crystal	case	functional	remark	ΔE$_{elec}$ of reaction [eV]	ΔG$_{rxn}$ (200 °C, each gas at 1 bar) [eV]	ΔG$_{rxn}$ (300 °C, each gas at 1 bar) [eV]	ΔG$_{rxn}$ (400 °C, each gas at 1 bar) [eV]
the reaction Mo(CH2CHCH2)Cp(CO)2(g) + 3 CH3CH(CH3)OH(g) → Mo(s) + 3 CH3C(CH3)O(g) + 8/3 CH3CHCH2(g) + 2 CO(g)	-	r2SCAN+rVV10//rev-vdW-DF2	this method missed its lab check, putting depositions too far uphill	3.05	-0.55	-1.22	-1.89
the reaction Ti(N(CH3)2)3Cp(g) + 4 Al(CH3)3(g) + 9/2 H2(g) → Al3Ti(s) + AlCp(g) + 3 CH3NCH2(g) + 12 CH4(g)	-	r2SCAN+rVV10//rev-vdW-DF2	this method missed its lab check, putting depositions too far uphill	-2.93	-5.67	-6.33	-6.95
reaction Ti(N(CH3)2)2Cl2(g) + 1/2 [AlCl3]2(g) + 3/2 H2(g) → TiAl(s) + 2 CH3NCH2(g) + 5 HCl(g)	-	optB88-vdW//rev-vdW-DF2	this method missed its lab check, putting depositions too far uphill	9.45	6.40	5.84	5.28
the reaction Ir(EtCp)(cod)(g) + 15 (CH3)2NNH2(g) → Ir(s) + 15 CH3NCH2(g) + 15 HCN(g) + 51/2 H2(g)	cod: 1,5-cyclooctadiene	r2SCAN+rVV10//rev-vdW-DF2	this method missed its lab check, putting depositions too far uphill	32.60	-2.53	-8.30	-14.16
the reaction Ni(CH2CHCH2)Cp(g) + 3 SiH2I2(g) → NiSi2(s) + CpH(g) + CH3CHCH2(g) + SiI2(g) + 4 HI(g)	-	optB88-vdW//rev-vdW-DF2	this method missed its lab check, putting depositions too far uphill	1.83	-0.16	-0.55	-0.95
reaction Rh(cod)Cp(g) + 13 HCOOH(g) → Rh(s) + 26 CO(g) + 43/2 H2(g)	cod: 1,5-cyclooctadiene	rev-vdW-DF2	this method missed its lab check, putting depositions too far uphill	32.03	4.02	-0.65	-5.36
the reaction 3 Ir(EtCp)(cod)(g) + 5 SiH4(g) → Ir3Si5(s) + 3 cyclo[C(CHCH3)CHCHCHCH](g) + 6 C2H4(g) + 3 C2H2(g) + 5/2 H2(g) + 6 CH4(g)	cod: 1,5-cyclooctadiene	r2SCAN+rVV10//rev-vdW-DF2	this method missed its lab check, putting depositions too far uphill	0.47	-9.72	-11.80	-13.88
reaction 3 Rh(acac)(CO)2(g) + 2 Si2H6(g) → Rh3Si4(s) + 3 CH3CCH(g) + 3 CH2CO(g) + 6 CO(g) + 9/2 H2(g) + 3 H2O(g)	acac: acetylacetonate	RPBE//rev-vdW-DF2	this method missed its lab check, putting depositions too far uphill	6.79	-3.97	-6.01	-8.03